Calculated properties

Calculations on tetragonal double perovskite Ba2HoTaO6 with OFR2 yield a highest spin magnetic moment among all atomic sites of 3.837 μB. Calculations on CsRbMnI6 in F-43m, #216 with PET-OMat-S (machine-learned potential) yield a mean atomic volume of 43.1 Å³/atom. With HSE06 hybrid DFT, we obtain for Sc2Pd2Ag (100) in P4/mbm, #127 (thickness t = 14.7 Å) a workfunction of 3.37 eV. With optPBE-vdW, we obtain for SnTe5 in P2/m a computed band-gap energy of 0.00 eV.